Ti2RhPtGe2 (P-6m2) | rev-vdW-DF2 | volume per atom: 15.1 Å³ per atom
β-BaHfP₂O₈ | hybrid DFT (HSE06) | calculated lowest direct band-gap energy E_dir: 6.413 eV